{"compound": "Zr3IrRh2Zn3", "space_group": "P31m", "system": "neutral N interstitial, 27-atom cell, from the pure elements", "method": "PET-MAD-S 1.6 (machine-learned potential)", "defect formation energy [eV]": -1.08}
{"compound": "cubic BaF2", "space_group": "Fm-3m", "system": "Lu substituting for Ba, 1 in 8", "method": "r2SCAN", "total spin moment m_s of the cell [μB]": 1, "max. atomic spin moment m_s [μB]": 0.024}
{"compound": "YGe2TaO8", "space_group": "I-4m2", "method": "SevenNet-l3i5 (machine-learned potential)", "formation energy per atom [eV per atom]": -2.36}
{"compound": "vacancy-ordered double perovskite rubidium hexachlorohafnate", "method": "PET-OMAD-S (machine-learned potential)", "cell volume per atom [Å³ per atom]": 28.5}
{"compound": "SnGeTe2", "space_group": "Pmc21", "method": "HSE06", "remark": "doubtful: it includes the strain energy of another functional's geometry", "formation energy per atom [eV per atom]": -0.14}
{"compound": "Fe5As", "space_group": "Cmmm", "method": "LDA", "net magnetic moment μ [μ_B/atom]": 1.64}
{"compound": "Zr8Pt2InGa5", "space_group": "I4/mmm", "method": "PBEsol", "calculated band gap E_g [eV]": 0.00}
{"compound": "calcium scandium oxide (CaSc2O4)", "space_group": "I41/amd", "system": "S substitutional on O (S_O), 1 in 16", "method": "HSE06", "substitutional energy [eV]": 3.24}
{"compound": "monoclinic InVO4", "space_group": "C2/m", "method": "HSE06", "calculated largest energy gap near the Fermi level [eV]": 4.674, "calculated HOMO-LUMO energy gap ΔE_HL [eV]": 4.674}
{"compound": "Pd7AlGe2", "space_group": "I4/mmm", "method": "PET-MAD-S 1.6 (machine-learned potential)", "B_0 [GPa]": 152}
{"compound": "Fe8CoRhPt2", "space_group": "C2/m", "method": "r2SCAN", "mean interatomic distance between rhodium and its 14 nearest neighbouring atoms [angstrom]": 2.744, "mean interatomic distance between cobalt and its 14 nearest neighbouring atoms [angstrom]": 2.716}
{"compound": "Ta2Se3(010) surface", "space_group": "P21/m", "system": "5.0 Å film", "method": "PBEsol", "ionization potential [eV]": 4.67}
{"compound": "antiperovskite Ca3TlN", "system": "neutral Ca antisite on the Tl site (Ca_Tl), 40-atom cell", "method": "r2SCAN", "avg. 1NN radial relaxation around the defect (+ outward, − inward) [angstrom]": 0.131, "largest displacement of a host atom [angstrom]": 0.131}
{"compound": "SrRhGa(100) surface", "space_group": "P4/nmm", "system": "17.4 Å film", "method": "optB88-vdW", "remark": "doubtful: it includes the strain energy of another functional's geometry", "surface energy [J/m^2]": 1.07}
{"compound": "TaW2Mo8(001) surface", "space_group": "C2/m", "system": "11.9 Å film", "method": "r2SCAN+SOC", "density of electronic states g(E) within roughly 0.2 eV on either side of the Fermi level [states/eV per atom]": 0.629}
{"compound": "Fe2Pt2Pd5", "space_group": "C2/m", "method": "r2SCAN", "net magnetic moment μ [μ_B/atom]": 0.98}